First-principles data

underdense amorphous InGaZnO4 of density 5.53 g/cm³, O atom (bonded to 3 In at 2.08 to 2.22 Å), defect-free, quenched sample 5 by LAK on r2SCAN geometries (remark: such values missed their lab check; a learned potential made the glass) => ¹⁷O QCC (C_Q) 1.96 MHz
non-crystalline In–Ga–Zn oxide with [In]:[Ga]:[Zn] = 1:3:2, Zn atom (bonded to 4 O; 3.32 Å from the defect) at interstitial H (charge -1; as H on metal; nearest metals Zn at 1.7 Å, In at 1.8 Å, Ga at 2.8 Å, In at 3.2 Å and Zn at 3.2 Å) by HSE06 on r2SCAN geometries (remark: such values missed their lab check; a learned potential made the glass; the structure isn't a minimum in HSE06; usually not the lowest form at this charge; the sign means little, as η is near 1) => ⁶⁷Zn NMR quadrupolar coupling parameter C_Q 24.4 MHz